A 2D form of orthorhombic PdS2 (space group Pbca, #61) (number of layers: 1) was studied in r2SCAN+rVV10, where its energy of cleavage equals 0.43 J/m².
Within SG4, the (010) surface of Ba2 Ca1 O6 W1 (space group C2/m, #12) (t_film = 11.8 Å) (remark: doubtful: it includes the strain energy of another functional's geometry) is found to have a γ_surf of 0.91 J/m².
The (110) surface of NbPt2 (space group I4/mmm) (4.8 Å film) was studied in DFT-r2SCAN, where its γ_surf equals 1.79 J/m².
Within DFT-HSE06, the (100) surface of ordered Sb2Se0.5Te2.5 (space group Imm2, #44) (t_film = 4.3 Å) is found to have a calculated electronic band gap of 0.00 eV.